{"compound": "Al2As3In2P", "space_group": "Pm", "method": "revPBE", "remark": "doubtful: it includes the strain energy of another functional's geometry", "energy of mixing from In4PAs3 and Al4PAs3 in the Pm structure [meV/atom]": 15.69}